Calculated properties

1. cubic Ba₂FeSbO₆ (Fm3̄m): HSE06 cell volume per atom 13 Å^3/atom
2. rhombohedral Na₅AuSb₂ (R3̄m): r²SCAN+rVV10 cell volume per atom 27 Å^3/atom
3. rhombohedral KTl₂Ag₃S₃ (R3̄c): r²SCAN+rVV10 cell volume per atom 24 Å^3/atom
4. hexagonal EuBe₃O₄ (P6̄2c): PBE cell volume per atom 10 Å^3/atom
5. monoclinic Ag₂Fe₂Cr₃O₁₃ (C2): r²SCAN+rVV10 cell volume per atom 13 Å^3/atom
6. cubic Ba₂SrWO₆ (Fm3̄m): PBE0 cell volume per atom 16 Å^3/atom
7. triclinic (SOBr₂)(SO₂Cl₂) (P1): r²SCAN+D4 cell volume per atom 25 Å^3/atom
8. BeP2O5F2 (C2/c): r²SCAN+rVV10 cell volume per atom 12 Å^3/atom